HSE06 run on AgPdSn [Amm2], on the lattice of AgInSn finished: near-Fermi-level density of states (DOS, window half-width ≈ 0.2 eV) = 0.351 states/eV per atom, mean carrier speed at the Fermi energy = 8.372 10⁵ m/s
PBEsol run on ZnSb₂ [Immm] finished: near-Fermi-level density of states (DOS, window half-width ≈ 0.2 eV) = 0.524 states/eV per atom
r²SCAN-L run on Sr₂MnO₂Cl₂ [I4/mmm] finished: near-Fermi-level density of states (DOS, window half-width ≈ 0.2 eV) = 0.253 states/eV per atom, spin polarization P close to the Fermi level = -75.34 %, highest spin moment of any atom = 4.269 μB
rMS-RPBEl run on AgAs [P-3m1] finished: near-Fermi-level density of states (DOS, window half-width ≈ 0.2 eV) = 0.407 states/eV per atom, mean carrier speed at the Fermi energy = 7.219 10⁵ m/s
LDA (VWN) run on InGeTe₂ [R-3m], +1% uniaxial strain along [1-100], other dimensions held finished: near-Fermi-level density of states (DOS, window half-width ≈ 0.2 eV) = 0.447 states/eV per atom, mean carrier speed at the Fermi energy = 7.121 10⁵ m/s
r²SCAN+SOC run on Pd₂In₃ [P-3m1] finished: near-Fermi-level density of states (DOS, window half-width ≈ 0.2 eV) = 0.280 states/eV per atom
r²SCAN run on Sn₂CuIn [P4/mmm] finished: near-Fermi-level density of states (DOS, window half-width ≈ 0.2 eV) = 0.407 states/eV per atom, directionally averaged bare plasma frequency = 9.227 eV, ħω_p,ab = 9.431 eV, Drude plasma frequency for light polarized along c = 8.807 eV, mean ρ0 × λ over crystal directions = 8.130 10⁻¹⁶ Ω m², (ρλ)_ab = 7.797 10⁻¹⁶ Ω m²
PBEsol run on Zr₄CoPd [P4/mmm] finished: near-Fermi-level density of states (DOS, window half-width ≈ 0.2 eV) = 0.902 states/eV per atom, spin polarization P close to the Fermi level = -8.10 %, highest spin moment of any atom = 0.542 μB